Simulation summary

PH3 adsorbed on bare Ni(111), coverage 1.20 per nm², intact | RPBE (remark: at best metastable, as a reacted form is lower in r2SCAN+rVV10) | shortest bond length between an P atom of the adsorbate and an Ni atom of the surface: 2.15 Å